Computed values

the reaction Al(CH3CH(CH3)O)(N(CH3)2)* → Al(N(CH3)2)* + CH3CH(CH3)O* on Al-terminated γ-TiAl(110) was studied in r²SCAN+rVV10//rev-vdW-DF2 (remark: the same calculation in rev-vdW-DF2 missed its lab check; the slab's lower magnetic state isn't used), where its intrinsic activation energy of the surface step, from the adsorbed reactant equals 0.97 eV. the gas-phase reaction WCl3(NH2)3 → WCl3(NH2)2 + NH2 was studied in a collision-limit estimate on ωB97M(2)//PBE0-D3(BJ) (remark: not checked against measurements), where its log10 of the upper-bound first-order rate constant (s⁻¹) in the high-pressure limit at 200 °C equals -5.5, its log10 of the upper-bound first-order rate constant (s⁻¹) in the high-pressure limit at 300 °C equals -1.3 and its log10 of the upper-bound first-order rate constant (s⁻¹) in the high-pressure limit at 400 °C equals 1.7. Within r²SCAN+rVV10, the reaction Si-CH3 + H2 → Si-H + CH4 of one molecule with one Si-CH3 bond in low-k organosilicate glass (SiCOH) with a 1:1 CH3:Si ratio (Si₂₂C₂₂O₃₃H₆₆ supercell) (one bond chosen for product stability, 1.85 Å long, coordination 3 O + 1 C at the attacked Si and 3 H + 1 Si at the leaving C, angles to the bond at that C 110°, 110°, 113°) (remark: this method missed its lab check on reaction energies; the glass is a bond-switching model) is found to have a Gibbs free energy of reaction at 25 °C with the byproduct released to the gas phase and each gas at 1 bar of -0.06 eV, a Gibbs free energy of reaction at 400 °C with the byproduct released to the gas phase and each gas at 1 bar of -0.11 eV and a Gibbs free energy of reaction at 900 °C with the byproduct released to the gas phase and each gas at 1 bar of -0.11 eV. Within DFT (r2SCAN), a Hf_Ta center in tantalum(V) nitride (Ta₃N₅) in Cmcm (at the 4c position, 6 × N at ⟨d⟩ = 2.08 Å) is found to have a Hf–N nearest-neighbour bond length for charge +3 of 2.08 Å and an off-center distance of the Hf dopant, charge state +3 of 0.16 Å. Ta(CH₃)(NH)Cl₂* → Ta(CH₃)NCl₂* + H* on the N-terminated ε-TaN(101̄1) surface was studied in harmonic transition-state theory on r²SCAN+rVV10//rev-vdW-DF2 (remark: the same calculation in rev-vdW-DF2 missed its lab check on barriers; the barrier may be far too high, as the path may not begin at the reactant's lowest pose), where its log10 of the forward rate coefficient in s⁻¹ at 200 °C equals 4.4, its log10 of the forward rate coefficient in s⁻¹ at 300 °C equals 6.1, its log10 of the forward rate coefficient in s⁻¹ at 400 °C equals 7.4 and its log10 of the reverse rate constant in s⁻¹ at 300 °C, per site at unit coverages equals -2.1. Within PBEsol ΔSCF on r²SCAN+rVV10 geometries, an F atom (bonded to Ge; accepting an H bond from O; one of 3 alike) of intact adsorbed GeF4 on α-cristobalite SiO2(101) with 4.9 single silanols per nm² (coverage 0.61 per nm²) (remark: not checked against measurements; at best metastable, as a reacted form is lower) is found to have a ΔEB(F 1s) relative to Ge-bonded F in GeF₄ gas of -1.76 eV. Within ωB97M-V/C-PCM//B3LYP-D4, the wet-etch step in which NH₃ in water breaks the Ti-O bond of the TiO₂ cluster model Ti(OH)₃-OTi(OH)₃ (3 additional explicit water molecules, 1 M etchant, pathway in which the metal first binds the incoming group) (remark: this method missed its lab check; includes the metal's uptake of water; the metal may hold too few waters; forms with a further bridge, which can be much lower, were left out) is found to have a ΔG(separated reactants → reactant complex) at 25 °C of -11.5 kJ mol⁻¹, a Gibbs free energy change at 25 °C from the separated reactants to transition state 1 (Ti-N bond-forming step) of 29.6 kJ mol⁻¹, a free energy of intermediate 1 (bond not yet cleaved, new ligand other than water bound to the metal) at 25 °C with respect to the separated reactants of 4.0 kJ mol⁻¹, a relative Gibbs energy of TS2 (hydrogen transfer, 25 °C, separated reactants as zero) of 43.3 kJ mol⁻¹, a Gibbs free energy of the second intermediate (bond intact, new non-water ligand on the metal) relative to the separated reactants at 25 °C of 18.0 kJ mol⁻¹ and a TS3 free energy vs. free reactants (Ti-O bond rupture, 25 °C) of 45.5 kJ mol⁻¹. Within transition-state theory on r²SCAN+rVV10, the reaction [C5HF6O2]* + Ru(tmm)(CO)3 → [C5HF6O2]Ru(tmm)(CO)2* + CO (Ru(tmm)(CO)3 = tricarbonyl(trimethylenemethane)ruthenium) at a full inhibitor layer of hexafluoroacetylacetone (enol) (bound by Hhfac + NH2* → C5HO2F6* + NH3; 1.7 per nm²) on amorphous Si₃N₄ with surface densities of 4.3 NH₂ and 4.3 NH per nm² (A = 1.16 nm², P = 10 Pa) (remark: not checked against measurements; its edge-sharing tetrahedra may be unusually reactive; one patch of a glass that a learned potential made; the slab has a lower form; with estimated vibrations) is found to have an Arrhenius activation energy for reaction from the adsorbed state (250 °C) of 2.10 eV, a log10 of the attempt frequency for reaction from the adsorbed state in s⁻¹ at 250 °C of 13.5, a decadic logarithm of the rate coefficient in s⁻¹ for reaction out of the adsorbed state at 250 °C of -6.7, a log10 of the backward rate constant (s⁻¹) at 250 °C of 9.5 and a log10 of the reactive uptake coefficient at 250 °C of -20.0. Within r²SCAN-D4/SMD//B3LYP-D4 with 12 explicit outer waters, the reaction [Fe(H₂O)₆]³⁺ + C₂H₇NO ⇌ [Fe(C₂H₇NO)(H₂O)₅]³⁺ + H₂O in aqueous solution (ligand, in any protonation state: ethanolamine) (remark: the same calculation in ωB97M-V/SMD missed its lab check; the method's mean absolute error on like measurements is 1.9 log units) is found to have a log K for binding at 25 °C of 6.2. the gas-phase reaction CH2Br2 → CH2Br + Br was studied in a collision-limit estimate on r²SCAN-D4//PBE0-D3(BJ) (remark: not checked against measurements), where its log10 of the upper-bound first-order rate constant (s⁻¹) in the high-pressure limit at 200 °C equals -11.1, its log10 of the upper-bound first-order rate constant (s⁻¹) in the high-pressure limit at 300 °C equals -6.1 and its log10 of the upper-bound first-order rate constant (s⁻¹) in the high-pressure limit at 400 °C equals -2.6. cubic zinc-blende AlN with 8.33% of the cations substituted by Mg and 8.33% by Zr (fully relaxed, single Al₄₀Mg₄Zr₄N₄₈ SQS) was studied in HSE06 on r²SCAN+rVV10 geometries (remark: this method missed its lab check), where its theoretical band-gap energy (counting any defect levels) equals 3.27 eV. Within transition-state theory on HSE06-D3(BJ)//r²SCAN+rVV10, the reaction O-H* + AlMe2(OiPr) → O-AlMe(OiPr)* + CH4 (AlMe2(OiPr) = isopropoxodimethylaluminium) at a full inhibitor layer of aniline (bound by aniline + OH* → C6H6N* + H2O; 4.5 per nm²), less one molecule per cell, on a-Al₂O₃ slab with 7.2 surface OH per nm² (A = 1.11 nm², P = 10 Pa) (remark: not checked against measurements; an unconfirmed saddle; one patch of a glass that a learned potential made; other bonds change too; the slab has a lower form; with estimated vibrations) is found to have an Arrhenius activation energy for reaction from the adsorbed state (250 °C) of 0.62 eV, a decadic logarithm of the rate coefficient in s⁻¹ for reaction out of the adsorbed state at 250 °C of 6.5, a log10 of the backward rate constant (s⁻¹) at 250 °C of 1.8 and a log10 of the reactive uptake coefficient at 250 °C of -7.0. Within r²SCAN+rVV10//rev-vdW-DF2, the Al(N(CH₃)₂)2I adsorbate on the (111) face of Al₃Sc terminated by aluminum and scandium (remark: the same calculation in rev-vdW-DF2 missed its lab check on binding energies; some starts fell apart, so it may be short-lived) is found to have a G_ads (harmonic), 10 Pa, 200 °C of -0.71 eV, a G_ads (harmonic), 10 Pa, 300 °C of -0.39 eV and a G_ads (harmonic), 10 Pa, 400 °C of -0.07 eV. Within RPBE, C_S-Cl_S in molybdenite (molybdenum disulfide) in P6₃/mmc (2H polytype, at the measured lattice, charge -1, C3v symmetry, local vibrational mode: the 2nd highest of 2) is found to have a harmonic vibrational frequency of 593 cm^-1. RuCp2 adsorbed on fluorinated wurtzite ZnO(10-10), with 11.9 F per nm² (intact molecule, surface coverage 0.75 nm^-2) was studied in r²SCAN+rVV10 (remark: the surface is metastable, as it has a lower form; a bond of the surface opens), where its net charge of the adsorbed species by Bader partitioning equals 0.40 e and its adsorption-induced change in vacuum level, ΔE_vac equals -2.17 eV. A free-standing 0.99 nm diameter [111] nanowire of Nb in Im-3m (12 atoms per repeat, 300 K, current along the wire) was studied in PBEsol on rescaled r²SCAN geometries (remark: not checked against measurements; the relaxation wasn't fully converged; functionals differ widely on its moments), where its ballistic Landauer conductance equals 13.2 G₀, its area-normalized ballistic conductance equals 1.37 ×10¹⁵ S/m², its ballistic conductance per unit area relative to bulk equals 0.712 and its CRTA conductivity divided by the bulk value at identical τ equals 0.422. Within PBEsol on r²SCAN+rVV10 geometries, tetragonal PbTiO₃:In (In_Ti at a head-to-tail 90° DW, wall plane (101)) (defect at (0.5, 0.5, 0.5) in the nonpolar prototype cell, charge -1, areal density on the wall of 1 per 89 Å²) (remark: not checked against measurements; a lower bound) is found to have a domain-wall motion barrier without the defect, for the same wall area of 0.047 eV. ion-pair production in the gas phase (e + Sn(SH)₂ → Sn(SH)⁺ + SH⁻ + e) was studied in B2GP-PLYP-D3(BJ)//ωB97X-D3(BJ) (remark: not checked against measurements), where its minimum energy thermochemically required for the reaction at 0 K equals 7.91 eV. Within DFT (r2SCAN), interstitial H (charge 0; as H on metal; nearest metals Zn at 1.8 Å, In at 2.4 Å, Zn at 2.5 Å, In at 2.9 Å and Ga at 3.2 Å) in low-density non-crystalline InGaZnO₄ (mass density 5.53 g/cm³) (remark: not checked against measurements; a learned potential made the glass; this form is never the stable one in HSE06) is found to have a standard deviation of the full EPR spectrum due to In, Ga and H hyperfine splittings of 21.4 mT, a root-mean-square width of the entire electron spin resonance spectrum arising from indium, gallium and hydrogen hyperfine interactions (neglecting the nucleus that broadens it most) of 11.5 mT and a spin participation ratio (as a fraction of a cell of about 170 atoms) of 0.028. Within HSE06 on r²SCAN geometries, a Ga atom (bonded to 4 O at 1.81 to 1.90 Å) in In-Ga-Zn oxide (amorphous, 4:1:1 metal atomic ratio) (quenched structure 3, no defects) (remark: such values missed their lab check; a learned potential made the glass) is found to have a ⁷¹Ga quadrupole coupling constant (C_Q) of -16.7 MHz. Within harmonic transition-state theory on rev-vdW-DF2, HCOOH* → COOH* + H* on Mo(110) precovered with 5.3 Cl/nm² (surface cell area 1.12 nm²) (remark: this method missed its lab check on clean surfaces' barriers; the barrier may be too high, as the path starts above the reactants' lowest state; the layer rearranges into a higher form than its reference, and a lower one may exist) is found to have a log10 of the reverse rate constant in s⁻¹ at 300 °C, per site at unit coverages of 4.7. Within r²SCAN on r²SCAN+rVV10 geometries, a free-standing (110) film of 5 cation layers cut from polar orthorhombic (Pmn21) HfO2 (indexed on a 3.4 × 5.1 × 3.8 Å cell, bare) (remark: not checked against measurements) is found to have a surface energy (mean of both faces) of 1.41 J/m2, a ΔE vs. bulk monoclinic (P21/c) of 536.4 meV per cation, a total energy of the corresponding bulk phase relative to the bulk m-phase (P21/c) of 125.0 meV per cation and an absolute electrostatic potential energy difference between the vacuum regions on either side of the slab of 0.00 eV. the reaction SiH2N(CH3)2* → N(CH3)2* + SiH2* on Si-terminated IrSi(011) (axes b < a < c) was studied in rev-vdW-DF2, where its N-Si separation at the saddle point for the dissociating bond equals 2.56 Å, its rigid-slab imaginary frequency at the first-order saddle point, given as a positive number equals 146 cm^-1, its net QTAIM charge on the adsorbate in the transition state equals 0.08 e and its zero-point vibrational energy correction to the forward reaction barrier equals -0.02 eV. gaseous Al(PH3) (name: (phosphine)aluminium) was studied in ωB97M-V//ωB97X-D3(BJ), where its GS spin multiplicity equals 2.